La2Pd3Zn6 (space group #189) by PET-OMat-S (machine-learned potential) => volume 19.7 Å³/atom
(010) Cd2OS surface (space group #8), 9.7 Å film by DFT (r2SCAN) => ionization potential 5.88 eV
Zn2SnSi2O8 (space group #12), point defect Sn_Zn^{×}, 26-atom cell by DFT (r2SCAN) => mean outward shift of the defect site's first shell of neighbours 0.162 Å, largest shift of a host atom 0.427 Å
CaLaPt2Ni6B2 (space group #191), point defect V_Ni^{×}, 36-atom cell by DFT (r2SCAN) => density of states within about 0.4 eV of the Fermi level 0.402 states/eV per atom
Zr3CrAl2C2 (space group #156) by HISS => density of states within about 0.4 eV of the Fermi level 0.244 states/eV per atom, spin polarisation near the Fermi level -10.94 %, largest spin moment on one atom 2.624 μB
Ge4S2SeTe (space group Cc), Sb substituting for Te, 1 in 4 by r2SCAN+rVV10 => lattice constant a 7.618 Å, lattice constant b 22.27 Å, lattice constant c 5.881 Å, mean distance from the doped site to its 3 nearest neighbours 2.744 Å, change in volume per atom -1.114 %
Ac2SnAt2, point defect Ge_Sn in a sheet, 1 in 7 by DFT (r2SCAN) => ionization potential 4.58 eV
FeSeO4 (space group Pmn21) by DFT (PBEsol) (remark: not the ground state) => largest spin moment on one atom 3.468 μB
TiGeO4 (space group #18), point defect Ti_Ge^{×}, 24-atom cell, from the pure elements by DFT (PBEsol) => formation energy -4.33 eV
(11-20) V4ZnGeC2 surface (space group #187), 5.9 Å film by DFT (r2SCAN) => surface energy 2.59 J/m2
(311) Cu3Au-type NbIr3 surface, 7.0 Å film by r2SCAN+SOC => calculated band gap 0.00 eV
(100) Mg4ScSe5 surface (space group #139), 7.7 Å film by DFT (r2SCAN) => mean distance to the nearest neighbour 2.606 Å, distance between the film's outermost nuclei 6.162 Å, shortest distance between two atoms 2.560 Å